At the r2SCAN+D4 level, C4H5O2N3 (space group P1) shows a ρ_calc of 1.62 g/cm3 and a decomposition energy ΔEd (compound minus competing phases) of 430 meV/atom.